DFT results

According to DFT (r2SCAN), HfPd5In4 [P4/mmm] has an elastic stiffness C11 of 164 GPa, an elastic stiffness C12 of 124 GPa, an elastic stiffness C13 of 112 GPa, an elastic stiffness C33 of 166 GPa, an elastic stiffness C44 of 46.3 GPa and an elastic stiffness C66 of 66.2 GPa.

According to DFT (r2SCAN), Mg3In2Sn6 [P-1] has an average QTAIM atomic volume of Mg of 8.5 Å^3, an average QTAIM atomic volume of In of 28.9 Å^3 and an average QTAIM atomic volume of Sn of 32.9 Å^3.

At the DFT (r2SCAN) level, U$_{3}$AlRb$_{2}$O$_{12}$ [R$\bar{3}$m, No. 166] shows an enthalpy of formation of -3.0 eV per atom.

At the DFT (r2SCAN) level, Nb$_{3}$CTe$_{3}$ [P2$_{1}$/m, No. 11] shows a DOS at E$_{F}$ of 0.37 per eV per atom.

At the r2SCAN+U level, Np$_{2}$Ac$_{5}$O$_{12}$ [P1, No. 1] shows a fully spin-polarised energy range at the top of the valence band of 1.34 eV and a spin splitting between the conduction band edges of 0.60 eV.

According to DFT (r2SCAN), Mg$_{9}$Y$_{2}$Sr [R$\bar{3}$m, No. 166] has a NN Mg–Mg separation of 3.00 Å, a distance between the nearest yttrium and magnesium atoms of 3.46 Å and a distance between the nearest strontium and magnesium atoms of 3.55 Å.

At the DFT (r2SCAN) level, RuCoLa$_{2}$Ge$_{2}$ [P$\bar{4}$m2, No. 115] shows a plasma frequency of 2.28 eV, a square root of the mean-square Fermi velocity of 2.91 ×10⁵ m/s, a resistivity–mean free path product (ρλ) of 31.4 ×10⁻¹⁶ Ω m², an ω$_{p}$,min of 2.11 eV, a highest plasma frequency ω$_{p}$ in any direction of 2.60 eV and a ρλ product along the best axis of 27.0 ×10⁻¹⁶ Ω m².

At the DFT (r2SCAN) level, MgZn2-type Be$_{2}$Cr shows a bulk elastic modulus of 123 GPa.

According to DFT (r2SCAN), Ni3Ir [I4/mmm] has a net spin moment of 0.8 Bohr magnetons per atom.

At the DFT (r2SCAN) level, GaPtF$_{6}$ [P$\bar{1}$, No. 2] shows a net spin moment of 0.0 Bohr magnetons per atom.

According to DFT (r2SCAN), FeNi2Pt [P4/mmm] has a 3d-projected electron count per Fe site in the occupied bands of 6.5, a normalized first moment of the occupied Fe 3d projected density of states about E$_{F}$ of -3.93 eV, a 3d-projected electron count per Ni site in the occupied bands of 8.8, a normalized first moment of the occupied Ni 3d projected density of states about E$_{F}$ of -2.31 eV, a 5d-projected electron count per Pt site in the occupied bands of 9.1 and a normalized first moment of the occupied Pt 5d projected density of states about E$_{F}$ of -4.16 eV.

According to DFT (r2SCAN), Pt$_{2}$CoCr [I4/mmm, No. 139] has an enthalpy of formation of -0.3 eV per atom.